Calculated properties

[r2SCAN] Zr/Cd2SeTe (001) interface: interface energy = -0.848 J/m²
[r2SCAN] Mg/GaP (110) interface: interface energy = 0.0525 J/m²